DFT results

Q: What does r²SCAN+U give for La3Ni2O7 (space group Cmcm, #63)?
A: The ratio of bulk to shear moduli (K/G) is 2.37, the longitudinal elastic wave velocity (vl) is 5.87 km s⁻¹, the transverse wave speed cT is 3.05 km s⁻¹, the average elastic wave velocity vm is 3.41 km s⁻¹, the ΘD is 436 K and the minimum lattice thermal conductivity is 1.2 W m-1 K-1.